Calculations on molybdenum silicide (Mo2Si) in I4/mcm, tetragonal with r²SCAN+rVV10 yield a density of states within about 0.2 eV of the Fermi energy of 0.718 states/eV per atom. With rev-vdW-DF2, we obtain for LiBrF4 in I-4 a volume of 15.2 Å³/atom.